orthorhombic BiCu3S3 (space group P212121, #19), (0 0 1) face, outermost layer Cu, subsurface S | r2SCAN | mean of the two principal surface stresses (tension positive): -0.3 N/m
orthorhombic AlIrO4 (space group Cmmm, #65), (0 1 0) face, outermost layer O, subsurface AlIrO2 | r2SCAN | mean of the two principal surface stresses (tension positive): 2.4 N/m
monoclinic Mg8ZnGa2 (space group C2/m, #12), (1 0 0) face, outermost layer Mg, subsurface Ga, Mg and Mg | r2SCAN | mean of the two principal surface stresses (tension positive): 0.1 N/m
half-Heusler NbRuSb (space group F-43m, #216), (1 0 0) face, outermost layer half a layer of Ru, subsurface NbSb | r2SCAN | mean of the two principal surface stresses (tension positive): 1.6 N/m
Rb4B9S9 (space group P-1), (010) surface, ending in Rb3S over S | r2SCAN | mean of the two principal surface stresses (tension positive): 0.2 N/m
cubic Mn2Al3 (space group P4132, #213), (1 1 0) face, outermost layer half a layer of Al, subsurface Al | r2SCAN | mean of the two principal surface stresses (tension positive): 0.9 N/m
Lu2Ta2O7 (space group Fd-3m), (110) surface, ending in half a plane of O over half a plane of LuTa, half a plane of O and LuTaO3 | r2SCAN | mean of the two principal surface stresses (tension positive): 3.4 N/m
tetragonal strontium hexafluoroaurate (space group P-4m2, #115), (0 0 1) face, outermost layer F, subsurface AuF4 | r2SCAN+rVV10 | mean of the two principal surface stresses (tension positive): 0.1 N/m
monoclinic Sr2Cu2ZrSe5 (space group C2/m, #12), (1 0 -1) face, outermost layer Cu, subsurface Se | r2SCAN | mean of the two principal surface stresses (tension positive): 0.2 N/m
Bi3Se2S2 (space group C2/m), (110) surface, ending in Se over Bi | r2SCAN+rVV10 | mean of the two principal surface stresses (tension positive): -0.2 N/m
trigonal Ba9Sn3N2 (space group P-3m1, #164), (10-11) face, outermost layer half a layer of Ba6N2, subsurface Ba | r2SCAN | mean of the two principal surface stresses (tension positive): 0.4 N/m
monoclinic Mg2Pd4Ga3 (space group C2/m, #12), (2 0 -3) face, outermost layer Ga, subsurface Pd | r2SCAN | mean of the two principal surface stresses (tension positive): 2.2 N/m
trigonal CaMg2As2 (space group P-3m1, #164), (0001) face, outermost layer Mg, subsurface As | r2SCAN | mean of the two principal surface stresses (tension positive): 0.7 N/m
FeB4 (space group Pnnm), (100) surface, ending in half a plane of B over B | r2SCAN | mean of the two principal surface stresses (tension positive): 1.3 N/m
kotulskite (palladium monotelluride) (space group P63/mmc, #194), (0001) face, outermost layer half a layer of Te, subsurface Pd | r2SCAN | mean of the two principal surface stresses (tension positive): 1.5 N/m
SrMg2Pt (space group Cmcm), (001) surface, ending in Mg over SrPt | r2SCAN | mean of the two principal surface stresses (tension positive): 0.8 N/m
hexagonal iridium trioxide (space group P6322, #182), (10-11) face, outermost layer half a layer of O, subsurface O, O and Ir | r2SCAN | mean of the two principal surface stresses (tension positive): 0.2 N/m
tetragonal Nb5Sb4 (space group I4/m, #87), (1 0 0) face, outermost layer Sb, subsurface Nb | r2SCAN | mean of the two principal surface stresses (tension positive): 0.7 N/m
tetragonal PbSnTe2 (space group P4/mmm, #123), (1 1 0) face, outermost layer PbSnTe2, subsurface PbSnTe2 | r2SCAN+rVV10 | mean of the two principal surface stresses (tension positive): 0.0 N/m
rhombohedral manganese phosphorus triselenide (space group R-3, #148), (01-12) face, outermost layer half a layer of Se, subsurface Mn, 2 Se and P | r2SCAN+rVV10 | mean of the two principal surface stresses (tension positive): 0.3 N/m
Co3Ni (space group Pm-3m), (111) surface, ending in Co3Ni over Co3Ni | r2SCAN | mean of the two principal surface stresses (tension positive): 2.2 N/m
tetragonal Ba2MgGa3Al4 (space group P-4m2, #115), (1 1 2) face, outermost layer GaAl, subsurface Ba2MgGaAl2 | r2SCAN | mean of the two principal surface stresses (tension positive): 1.1 N/m
orthorhombic Er2Ni2In (space group Cmmm, #65), (0 0 1) face, outermost layer half a layer of Er, subsurface Ni2In | r2SCAN | mean of the two principal surface stresses (tension positive): 1.1 N/m
Heusler LaAg2In, (1 1 0) face, outermost layer LaAg2In, subsurface LaAg2In | r2SCAN | mean of the two principal surface stresses (tension positive): 1.5 N/m